Task: estimate the r²SCAN result for Na4O12IBr3 in R3 (remark: doubtful).
Answer: CBM effective mass 2.21 mₑ

Q: What does HSE06@PBE give for layered alpha-AlLiO2 (11-20) (slab thickness = 7.0 Å)?
A: The EA is 2.03 eV.

Q: What does HSE give for Y substituting for Hf in Li6Hf2O7 in C2/c (1 in 4) (remark: doubtful)?
A: The M_tot per cell is 0.500 μ_B and the largest single-site spin moment (m_max) is 0.391 μ_B.

Task: estimate the r2SCAN+rVV10 result for a neutral Ti vacancy (V_Ti) (site 2 of 2) in tetragonal O9Pb3Ti2Zr in P4mm (relative to the pure elements, supercell of 30 atoms) (remark: doubtful: it includes the strain energy of another functional's geometry).
Answer: E_f 13.92 eV